At the PBE level, the uranium iridium germanide UIr2Ge2 [P4/nmm, #129] shows a calculated density of 14.19 g/cm^3, a formation energy ΔE_cp relative to the most competing phases of 19 meV/atom, an E_coh of 6.15 eV atom⁻¹ and an electronic DOS g(E_F) of 1.17 per eV per atom.